- the reaction Ru(C2H5)Cp(CO)* → RuCp(CO)* + C2H5* on Ru(10-11): optB88-vdW//rev-vdW-DF2 (remark: the same calculation in rev-vdW-DF2 missed its lab check; a bond is so stretched that an adsorbate may be little more than its pieces; the barrier may be far too high, as the path may not begin at the reactant's lowest pose; the path may not begin at the reactant's pose) activation barrier relative to the adsorbed reactant 1.04 eV
- dissociation of adsorbed HCOOH into adsorbed CHOH and O on Mo(110): optB88-vdW//rev-vdW-DF2 (remark: the same calculation in rev-vdW-DF2 missed its lab check) activation barrier relative to the adsorbed reactant 0.36 eV, apparent activation barrier, referenced to the gas-phase reactant -1.36 eV